First-principles data

Calculations on ordered Hf0.5Zr0.5S3 in Pm, no. 6 with r2SCAN+rVV10 yield an elastic constant (C11) of 115 GPa, an elastic constant (C12) of 24.7 GPa, an elastic constant (C13) of 11.9 GPa, an elastic constant (C22) of 163 GPa, an elastic constant (C23) of 19.1 GPa and an elastic constant (C33) of 53.2 GPa.